| compound | space group | method | TDDFT reflectance at 58.4 nm [%] | TDDFT reflectance at 30.4 nm [%] | inverse absorption coefficient α⁻¹ at 58.4 nm from time-dependent density functional theory [nm] | inverse absorption coefficient α⁻¹ at 30.4 nm from time-dependent density functional theory [nm] |
|---|---|---|---|---|---|---|
| α-aluminum oxide | R3̄c, No. 167 | r2SCAN | 32.9 | 1.06 | 4.5 | 23.1 |
| Zn(SCN)₂ | C2/m, No. 12 | r2SCAN | 6.75 | 0.31 | 13.6 | 40.6 |
| NbO(AsO₄) | Pnma, No. 62 | r2SCAN | 4.4 | 0.63 | 11.9 | 16.7 |
| K₃LiIrO₄ | C2/c, No. 15 | LDA | 4.61 | 1.22 | 10.4 | 21.1 |
| Sc₂FeC₂ | C2/m, No. 12 | r2SCAN | 5.8 | 4.93 | 15.1 | 7.0 |
| ordered In₀.₇₅Al₁.₂₅O₃ | Ia3̄d, No. 230 | LDA | 13.8 | 0.94 | 7.9 | 14.6 |
| Mn3Ga2Al2 | I4/mmm | r2SCAN | 5.6 | 0.19 | 21.3 | 35.6 |
| LiBa₂RuO₆ | Fm3̄m, No. 225 | LDA | 20.1 | 1.34 | 4.3 | 22.5 |
| wurtzite ZnO | P63mc | r2SCAN | 4.6 | 0.58 | 16.0 | 18.3 |
| ZrMoMn | Cmcm | r2SCAN | 10.0 | 2.08 | 12.5 | 9.0 |
| Ag₂FeGeSe₄ | Pmn2₁, No. 31 | LDA | 4.2 | 0.21 | 18.9 | 38.6 |
| Li₃RuO₄ | P2/c, No. 13 | LDA | 16.0 | 0.88 | 7.3 | 19.7 |